Computed values

| crystal | symmetry | system | method | result |
|---|---|---|---|---|
| CoPdSi2 | Pmc21 | on the lattice of PtPdSi2 | LDA | electronic density of states near the Fermi level (within about 0.2 eV) 0.353 states/eV per atom |
| NaZrPO₅ | C2/c | +3.6% (001) biaxial strain, out-of-plane dimension fixed | r2SCAN | median optical transition energy 10.00 eV; E_strain 20.27 meV per atom; mean biaxial stress (tension positive) 7.012 GPa |
| Hf₂InP | P6₃/mmc | - | mBEEF | formation energy from the elements -0.81 eV per atom |
| RuInSe₄ | P2₁/c | - | LDA | calculated band-gap energy 0.00 eV |